Computed values

La2O3 (0001) (hexagonal, hydroxylated, 10.0 OH/nm²), reaction OH* + aniline → NHPh* + H2O (surface group's replacement), A = 1.20 nm² per surface cell by r²SCAN+rVV10 (remark: the saddle covers only part of the step; the saddle may be that of another motion) → H-O distance at the transition state (a bond that the reaction forms) 0.96 Å, La-N distance at the transition state (a bond that the reaction forms) 3.14 Å, N-H distance at the transition state (a bond that the reaction breaks) 2.80 Å, La-O distance at the transition state (a bond that the reaction breaks, shorter of two) 2.67 Å, La-O distance at the transition state (a bond that the reaction breaks, longer of two) 2.77 Å, lower bound on the transition state's imaginary frequency 154 cm-1